cubic diamond (C), Mg_C-B_C, net charge 0, Cs with pseudo-C3v symmetry | HSE06 at r2SCAN's lattice | mean distance from B to 3 C neighbours (for the defect's B): 1.518 Å
4H-SiC (P63mc), B on Si's site next to Sc on Si's site, 4H polytype, charge -1, Cs symmetry | RPBE at r2SCAN's lattice | mean distance from B to 3 C neighbours (for the defect's B): 1.714 Å